WC run on GeTeSe4 (#65) finished: density of states within about 0.2 eV of the Fermi level = 0.673 states/eV per atom
PBEsol run on Zr6PtZn (#200) finished: density of states within about 0.2 eV of the Fermi level = 1.264 states/eV per atom
WC run on TiTaN2 (#187) finished: density of states within about 0.2 eV of the Fermi level = 0.429 states/eV per atom, mean Fermi velocity = 3.933 10⁵ m/s
LAK run on SnSiGe2 (#42), under biaxial strain of +3% in the (001) plane finished: density of states within about 0.2 eV of the Fermi level = 0.034 states/eV per atom